Simulation summary

Q: What does rev-vdW-DF2 give for a sheet of orthorhombic SnGeSe$_{2}$ [Pmc2$_{1}$, no. 26] (layer count 1)?
A: The hole effective mass m$_{h}$* harmonically averaged over directions is 0.212 m₀.